Simulation summary

[DFT (r2SCAN)] Sc2Pd9In (space group P4/mmm): unscreened plasma energy of free electrons = 3.92 eV, least unscreened plasma energy over polarisations = 2.96 eV, lowest plasmon = 9.00 eV, sunlight absorbed by an opaque piece = 42 %, daylight through a 10 nm film = 13 %, width of hyperbolic range = 0.00 eV
[DFT (r2SCAN)] TiRhSi (space group Pnma): unscreened plasma energy of free electrons = 2.67 eV, least unscreened plasma energy over polarisations = 2.25 eV, lowest plasmon = 20.05 eV, sunlight absorbed by an opaque piece = 45 %, daylight through a 10 nm film = 20 %, width of hyperbolic range = 0.00 eV
[r2SCAN+rVV10] Y3Bi2Sb (space group P-3m1): unscreened plasma energy of free electrons = 2.23 eV, lowest plasmon = 14.93 eV, sunlight absorbed by an opaque piece = 59 %, daylight through a 10 nm film = 32 %, width of hyperbolic range = 0.00 eV, mean interband ε2 from 800 to 2500 nm = 8.6
[DFT (r2SCAN)] MoGaAl (space group P1): unscreened plasma energy of free electrons = 1.86 eV, least unscreened plasma energy over polarisations = 1.65 eV, lowest plasmon = 18.47 eV, sunlight absorbed by an opaque piece = 49 %, daylight through a 10 nm film = 21 %, width of hyperbolic range = 0.00 eV
[DFT (r2SCAN)] Ni2TiAl (space group Fm-3m): unscreened plasma energy of free electrons = 4.35 eV, lowest plasmon = 16.42 eV, sunlight absorbed by an opaque piece = 48 %, daylight through a 10 nm film = 23 %, mean interband ε2 from 800 to 2500 nm = 25
[DFT (r2SCAN)] NiAsP (space group P21/c): unscreened plasma energy of free electrons = 3.06 eV, least unscreened plasma energy over polarisations = 2.82 eV, lowest plasmon = 21.29 eV, sunlight absorbed by an opaque piece = 45 %, daylight through a 10 nm film = 14 %, width of hyperbolic range = 0.00 eV
[DFT (r2SCAN)] ScMg3Au12 (space group P4/mmm): unscreened plasma energy of free electrons = 6.14 eV, least unscreened plasma energy over polarisations = 4.92 eV, plasmonic quality −ε1/ε2 at 633 nm = 1.4, sunlight absorbed by an opaque piece = 25 %, daylight through a 10 nm film = 40 %, width of hyperbolic range = 0.00 eV
[DFT (r2SCAN)] Ag3Au3Ga2 (space group Cmcm): unscreened plasma energy of free electrons = 5.58 eV, least unscreened plasma energy over polarisations = 4.88 eV, plasmonic quality −ε1/ε2 at 633 nm = 1.8, sunlight absorbed by an opaque piece = 21 %, daylight through a 10 nm film = 33 %, width of hyperbolic range = 0.00 eV
[DFT (r2SCAN)] ScTiB3 (space group Cmcm): unscreened plasma energy of free electrons = 4.23 eV, least unscreened plasma energy over polarisations = 2.64 eV, lowest plasmon = 20.59 eV, sunlight absorbed by an opaque piece = 50 %, daylight through a 10 nm film = 29 %, width of hyperbolic range = 0.00 eV
[DFT (r2SCAN)] Co3Rh (space group Pm-3m): unscreened plasma energy of free electrons = 6.95 eV, plasmonic quality −ε1/ε2 at 633 nm = 0.26, sunlight absorbed by an opaque piece = 31 %, daylight through a 10 nm film = 16 %, mean interband ε2 from 800 to 2500 nm = 36
[DFT (r2SCAN)] MgNi2In4 (space group R-3m): unscreened plasma energy of free electrons = 5.87 eV, least unscreened plasma energy over polarisations = 3.96 eV, lowest plasmon = 12.20 eV, plasmonic quality −ε1/ε2 at 633 nm = 0.49, sunlight absorbed by an opaque piece = 30 %, daylight through a 10 nm film = 27 %
[r2SCAN+rVV10] Co2PtTe6 (space group P-31m): unscreened plasma energy of free electrons = 4.36 eV, least unscreened plasma energy over polarisations = 3.39 eV, lowest plasmon = 18.74 eV, sunlight absorbed by an opaque piece = 44 %, daylight through a 10 nm film = 21 %, width of hyperbolic range = 0.00 eV
[r2SCAN+rVV10] BiSnSe3 (space group P21/m): unscreened plasma energy of free electrons = 2.12 eV, least unscreened plasma energy over polarisations = 1.32 eV, lowest plasmon = 16.89 eV, sunlight absorbed by an opaque piece = 61 %, daylight through a 10 nm film = 35 %, width of hyperbolic range = 0.00 eV
[DFT (r2SCAN)] HoPd3S4 (space group Pm-3n): unscreened plasma energy of free electrons = 2.54 eV, lowest plasmon = 19.71 eV, sunlight absorbed by an opaque piece = 62 %, daylight through a 10 nm film = 34 %, mean interband ε2 from 800 to 2500 nm = 7.4
[DFT (r2SCAN)] Sr2Pd3CuAs4 (space group P-4m2): unscreened plasma energy of free electrons = 4.09 eV, least unscreened plasma energy over polarisations = 3.13 eV, lowest plasmon = 13.78 eV, plasmonic quality −ε1/ε2 at 633 nm = 0.82, sunlight absorbed by an opaque piece = 40 %, daylight through a 10 nm film = 56 %
[DFT (r2SCAN)] SrMgZn2In2 (space group P-3m1): unscreened plasma energy of free electrons = 4.94 eV, least unscreened plasma energy over polarisations = 4.55 eV, lowest plasmon = 11.26 eV, plasmonic quality −ε1/ε2 at 633 nm = 0.22, sunlight absorbed by an opaque piece = 36 %, daylight through a 10 nm film = 16 %
[DFT (r2SCAN)] K2Zn3ScF12 (space group R-3m): unscreened plasma energy of free electrons = 1.31 eV, least unscreened plasma energy over polarisations = 0.10 eV, lowest plasmon = 1.26 eV, width of clear window above plasmon = 6.85 eV, sunlight absorbed by an opaque piece = 85 %, daylight through a 10 nm film = 95 %
[DFT (r2SCAN)] ZrRhIrSn (space group F-43m): unscreened plasma energy of free electrons = 1.62 eV, least unscreened plasma energy over polarisations = 1.44 eV, lowest plasmon = 14.69 eV, sunlight absorbed by an opaque piece = 51 %, daylight through a 10 nm film = 29 %, mean interband ε2 from 800 to 2500 nm = 37
[DFT (r2SCAN)] ZrSiAs (space group Pnma): unscreened plasma energy of free electrons = 3.41 eV, least unscreened plasma energy over polarisations = 2.42 eV, lowest plasmon = 18.55 eV, sunlight absorbed by an opaque piece = 53 %, daylight through a 10 nm film = 24 %, width of hyperbolic range = 0.00 eV
[DFT (r2SCAN)] Y3IrCu3 (space group C2/m): unscreened plasma energy of free electrons = 3.08 eV, least unscreened plasma energy over polarisations = 2.45 eV, lowest plasmon = 12.93 eV, plasmonic quality −ε1/ε2 at 633 nm = 0.22, sunlight absorbed by an opaque piece = 41 %, daylight through a 10 nm film = 28 %
[DFT (r2SCAN)] ZrNiAl-type ErAgSn: unscreened plasma energy of free electrons = 1.69 eV, least unscreened plasma energy over polarisations = 1.37 eV, lowest plasmon = 13.55 eV, sunlight absorbed by an opaque piece = 50 %, daylight through a 10 nm film = 21 %, width of hyperbolic range = 0.00 eV
[DFT (r2SCAN)] ScMg2Rh5P2 (space group P4/mbm): unscreened plasma energy of free electrons = 3.87 eV, least unscreened plasma energy over polarisations = 2.04 eV, lowest plasmon = 18.93 eV, plasmonic quality −ε1/ε2 at 633 nm = 0.06, sunlight absorbed by an opaque piece = 44 %, daylight through a 10 nm film = 34 %
[DFT (r2SCAN)] Ni9Sn2Te (space group P4/mmm): unscreened plasma energy of free electrons = 2.76 eV, least unscreened plasma energy over polarisations = 1.88 eV, lowest plasmon = 16.67 eV, plasmonic quality −ε1/ε2 at 633 nm = 0.57, sunlight absorbed by an opaque piece = 38 %, daylight through a 10 nm film = 28 %
[r2SCAN+rVV10] InTe3 (space group Cmcm): unscreened plasma energy of free electrons = 5.82 eV, least unscreened plasma energy over polarisations = 1.82 eV, lowest plasmon = 6.62 eV, plasmonic quality −ε1/ε2 at 633 nm = 0.39, sunlight absorbed by an opaque piece = 32 %, daylight through a 10 nm film = 24 %
[DFT (r2SCAN)] ordered ScMg1.5Zn1.5 (space group Pm): unscreened plasma energy of free electrons = 4.19 eV, least unscreened plasma energy over polarisations = 3.11 eV, lowest plasmon = 12.77 eV, plasmonic quality −ε1/ε2 at 633 nm = 0.34, sunlight absorbed by an opaque piece = 37 %, daylight through a 10 nm film = 28 %
[DFT (r2SCAN)] Co2NiPtAl4 (space group R-3m): unscreened plasma energy of free electrons = 5.85 eV, least unscreened plasma energy over polarisations = 5.75 eV, lowest plasmon = 19.90 eV, sunlight absorbed by an opaque piece = 45 %, daylight through a 10 nm film = 36 %, width of hyperbolic range = 0.00 eV
[DFT (r2SCAN)] YScGa6 (space group P4/mmm): unscreened plasma energy of free electrons = 6.73 eV, lowest plasmon = 14.39 eV, plasmonic quality −ε1/ε2 at 633 nm = 0.33, sunlight absorbed by an opaque piece = 29 %, daylight through a 10 nm film = 11 %, width of hyperbolic range = 0.00 eV
[DFT (r2SCAN)] YRh4Zn8 (space group I4/mmm): unscreened plasma energy of free electrons = 4.66 eV, least unscreened plasma energy over polarisations = 3.24 eV, lowest plasmon = 13.39 eV, plasmonic quality −ε1/ε2 at 633 nm = 0.27, sunlight absorbed by an opaque piece = 37 %, daylight through a 10 nm film = 35 %
[r2SCAN+rVV10] TeSe (space group Cmcm): unscreened plasma energy of free electrons = 9.10 eV, least unscreened plasma energy over polarisations = 8.05 eV, lowest plasmon = 6.03 eV, plasmonic quality −ε1/ε2 at 633 nm = 4.5, sunlight absorbed by an opaque piece = 7 %, daylight through a 10 nm film = 22 %
[r2SCAN+rVV10] K3Ga2As2 (space group Immm): unscreened plasma energy of free electrons = 1.63 eV, least unscreened plasma energy over polarisations = 0.29 eV, lowest plasmon = 0.70 eV, interband onset = 1.88 eV, width of clear window above plasmon = 1.18 eV, sunlight absorbed by an opaque piece = 73 %
[DFT (r2SCAN)] Am2ON (space group R-3m): unscreened plasma energy of free electrons = 2.32 eV, least unscreened plasma energy over polarisations = 1.99 eV, lowest plasmon = 13.81 eV, sunlight absorbed by an opaque piece = 66 %, daylight through a 10 nm film = 51 %, width of hyperbolic range = 0.00 eV
[DFT (r2SCAN)] Co5Si3 (space group P63/mcm): unscreened plasma energy of free electrons = 3.14 eV, least unscreened plasma energy over polarisations = 2.43 eV, sunlight absorbed by an opaque piece = 50 %, daylight through a 10 nm film = 27 %, mean interband ε2 from 800 to 2500 nm = 23